Simulation summary

| Crystal | Theory | Result |
|---|---|---|
| Al2O3(01-12) (R-3c)/TiO2(100) (P42/mnm) heterojunction | r2SCAN+rVV10 with HSE06 band edges | ΔEv (Al2O3 relative to TiO2) -0.564 eV; ΔEc (Al2O3 relative to TiO2) 4.26 eV |
| I4/mcm TlInSe2(110) on Imma MgB7(001) | r2SCAN+rVV10 with HSE06 band edges | ΔEv (TlInSe2 relative to MgB7) 0.295 eV; ΔEc (TlInSe2 relative to MgB7) -0.910 eV |
| SrTa2O6(001) (Pnma)/CuGaS2(110) (I-42d) heterojunction | r2SCAN+rVV10 with HSE06 band edges | ΔEv (SrTa2O6 relative to CuGaS2) -2.39 eV; ΔEc (SrTa2O6 relative to CuGaS2) 0.229 eV |
| Immm LiC(112) on Fm-3m LiCl(100), fit 2 | r2SCAN+rVV10 with HSE06 band edges | ΔEv (LiC relative to LiCl) 1.00 eV; ΔEc (LiC relative to LiCl) -2.25 eV |
| NaF(100) (Fm-3m)/Ca4Bi2O(001) (I4/mmm) heterojunction | r2SCAN+rVV10 with HSE06 band edges | ΔEv (NaF relative to Ca4Bi2O) -6.32 eV; ΔEc (NaF relative to Ca4Bi2O) 1.60 eV |
| C2/m Zn2V2O7(110) on P63mc AlN(10-10) | r2SCAN+rVV10 with HSE06 band edges | ΔEv (Zn2V2O7 relative to AlN) -1.81 eV; ΔEc (Zn2V2O7 relative to AlN) -4.00 eV |
| CaSe(100) (Fm-3m)/CaMg2N2(0001) (P-3m1) heterojunction | r2SCAN+rVV10 with HSE06 band edges | ΔEv (CaSe relative to CaMg2N2) -1.09 eV; ΔEc (CaSe relative to CaMg2N2) -1.55 eV |
| Ba2ZnN2(101) (I4/mmm)/HfS2(0001) (P-3m1) heterojunction | r2SCAN+rVV10 with HSE06 band edges | ΔEv (Ba2ZnN2 relative to HfS2) 1.09 eV; ΔEc (Ba2ZnN2 relative to HfS2) 0.431 eV |
| GaP(110) (F-43m)/MgAl2O4(110) (Fd-3m) heterojunction | r2SCAN+rVV10 with HSE06 band edges | ΔEv (GaP relative to MgAl2O4) 3.30 eV; ΔEc (GaP relative to MgAl2O4) -1.76 eV |
| BiNbO4(100) (Pnna)/Ca2AsI(10-14) (R-3m) heterojunction | r2SCAN+rVV10 with HSE06 band edges | ΔEv (BiNbO4 relative to Ca2AsI) -2.78 eV; ΔEc (BiNbO4 relative to Ca2AsI) -0.738 eV |
| ZnF2(101) (P42/mnm)/BaNiO3(10-10) (P63/mmc) heterojunction | r2SCAN+rVV10 with HSE06 band edges | ΔEv (ZnF2 relative to BaNiO3) -2.22 eV; ΔEc (ZnF2 relative to BaNiO3) 0.737 eV |
| Th3Sb4(110) (I-43d)/GaAs(110) (F-43m) heterojunction | r2SCAN+rVV10 with HSE06 band edges | ΔEv (Th3Sb4 relative to GaAs) 0.252 eV; ΔEc (Th3Sb4 relative to GaAs) -0.919 eV |